Computed values

Within r2SCAN+U, magnesium tungstate (MgWO4) [Cmcm, No. 63] is found to have a ΔE_f of -2.54 eV/atom. Experiment gives MgWO4 (P2/c) a formation enthalpy of -2.619 eV/atom (298 K).

Within DFT (r2SCAN), H1 Sn2 Ti6 [I4/mmm, No. 139] (no spin) is found to have a ΔE_f of -0.37 eV/atom.